DFT results

Crystal	Space group	System	Theory	Remark	Result	experimental value
LaCdPO	#166	-	SevenNet-0 (machine-learned potential)	-	lowest optical phonon at the zone centre (negative if imaginary) 63.09 cm⁻¹	-
NaAg₂LaP₂	#164	-	PET-OMAD-S (machine-learned potential)	-	lowest optical phonon at the zone centre (negative if imaginary) 82.02 cm⁻¹	-
CoPdGeSi3	R3m	-	MACE-MPA-0 (machine-learned potential)	-	lowest optical phonon at the zone centre (negative if imaginary) 74.99 cm⁻¹	-
Ni₂CuPb	#225	-	PET-OMat-S (machine-learned potential)	-	lowest optical phonon at the zone centre (negative if imaginary) 130.1 cm⁻¹	-
TiRu₂MoN₄	#156	-	MACE-MPA-0 (machine-learned potential)	-	lowest optical phonon at the zone centre (negative if imaginary) -52.04 cm⁻¹	-
Fr₂NiF₆	#225	-	PBEsol	-	lowest optical phonon at the zone centre (negative if imaginary) 48.23 cm⁻¹	-
K₂InBiI₆	#146	-	r2SCAN	-	lowest optical phonon at the zone centre (negative if imaginary) 28.65 cm⁻¹; mean electronic relative permittivity 5.248; long-wavelength refractive index (mean over directions) 2.291	-
rocksalt yttrium(III) nitride	-	-1.6% biaxial strain in the (110) plane	r2SCAN	-	lowest optical phonon at the zone centre (negative if imaginary) 193.4 cm⁻¹	-
Nb₃Hf₂Ta₃C₈	#10	-	PBEsol	-	lowest optical phonon at the zone centre (negative if imaginary) 101.7 cm⁻¹	-
MoWPt₄	#12	-	EAM (force field)	-	lowest optical phonon at the zone centre (negative if imaginary) 39.54 cm⁻¹	-
NiAg₄Cu₃	#12	-	SevenNet-0 (machine-learned potential)	-	lowest optical phonon at the zone centre (negative if imaginary) 11.46 cm⁻¹	-
LiLaNiSi	#216	-	B3LYP	-	lowest optical phonon at the zone centre (negative if imaginary) 77.27 cm⁻¹	-
NaH₆PO₆	#19	at 5 GPa	PBEsol	-	lowest optical phonon at the zone centre (negative if imaginary) 69.91 cm⁻¹; mean electronic relative permittivity 2.438; long-wavelength refractive index (mean over directions) 1.561	NaH6PO6 (orthorhombic, P212121) at ambient pressure: refractive index = 1.4629 (single listed value)
1T-PtSe2	P-3m1	+2.25% biaxial strain in the (0001) plane	rev-vdW-DF2	-	lowest optical phonon at the zone centre (negative if imaginary) 150.8 cm⁻¹	-
Ba₂ScTaO₆	#123	-	SevenNet-0 (machine-learned potential)	-	lowest optical phonon at the zone centre (negative if imaginary) -97.68 cm⁻¹	-
HgZn4S5	I-4	-	PET-OMat-S+D3(BJ) (machine-learned potential)	-	lowest optical phonon at the zone centre (negative if imaginary) 56.56 cm⁻¹	-
CaSnCl₄	#12	-	r2SCAN+rVV10	-	lowest optical phonon at the zone centre (negative if imaginary) 27.99 cm⁻¹	-
Ta₇W₅	#65	-	EAM (force field)	-	lowest optical phonon at the zone centre (negative if imaginary) 80.11 cm⁻¹	-
Ti4RhCo3	P4/mmm	-	MACE-MPA-0 (machine-learned potential)	-	lowest optical phonon at the zone centre (negative if imaginary) 61.33 cm⁻¹	-
LiCrTe₂	#164	-	WC	-	lowest optical phonon at the zone centre (negative if imaginary) 113.9 cm⁻¹	-
HfMoPtS₆	#8	-	rVV10	-	lowest optical phonon at the zone centre (negative if imaginary) 61.40 cm⁻¹	-
MgPt₆Ga	#123	-	PBEsol	-	lowest optical phonon at the zone centre (negative if imaginary) 72.33 cm⁻¹	-
C4F4S3	P-1	-	r2SCAN+D3(BJ)	-	lowest optical phonon at the zone centre (negative if imaginary) 36.78 cm⁻¹; mean electronic relative permittivity 2.910; long-wavelength refractive index (mean over directions) 1.706	-
C₃₂H₃₄N₂O₂S₂	#2	-	rVV10	doubtful: the cell isn't fully relaxed	lowest optical phonon at the zone centre (negative if imaginary) 32.78 cm⁻¹	-
L21 UNi₂In	-	+1.2% biaxial strain in the (001) plane	SevenNet-l3i5 (machine-learned potential)	-	lowest optical phonon at the zone centre (negative if imaginary) -35.73 cm⁻¹	-
CoSc₂O	#166	-	PBEsol	-	lowest optical phonon at the zone centre (negative if imaginary) 143.8 cm⁻¹	-
YZrFeGe₂	#12	-	MACE-MPA-0 (machine-learned potential)	-	lowest optical phonon at the zone centre (negative if imaginary) 85.36 cm⁻¹	-
Al₂CF₂	#166	-	SevenNet-l3i5+D3(BJ) (machine-learned potential)	doubtful: it relaxed to a cell whose proportions differ from the given one's by over 8%	lowest optical phonon at the zone centre (negative if imaginary) 187.8 cm⁻¹	-
Ti₃Al₂Cu	#164	-	MACE-MPA-0 (machine-learned potential)	-	lowest optical phonon at the zone centre (negative if imaginary) -70.50 cm⁻¹	-
C₂H₂N₂S	#62	at 2 GPa	rVV10	-	lowest optical phonon at the zone centre (negative if imaginary) 32.05 cm⁻¹	-
Ga2Al2NSb3	C2	-	PBEsol	-	lowest optical phonon at the zone centre (negative if imaginary) 65.16 cm⁻¹	-
C₆H₆INO	#4	-	SevenNet-l3i5+D3(BJ) (machine-learned potential)	-	lowest optical phonon at the zone centre (negative if imaginary) 32.73 cm⁻¹	-